Computed values

| formula | case | method | remark | IR intensity per cell with the field normal to the surface [km/mol] |
|---|---|---|---|---|
| amorphous SiO2 with 4.1 OH per nm² | band of the Si-O stretch of O bonded to C and Si (mixed with the C-C stretch of CH3 bonded to C; one mode per cell) at the reacting site after the step O-H* + SiMe3(OEt) → O-SiMe2(OEt)* + CH4, 1.5 nm² cell | rev-vdW-DF2 | not checked against measurements; one small patch, and a learned potential made the glass; the product may have lower forms | 2.9 |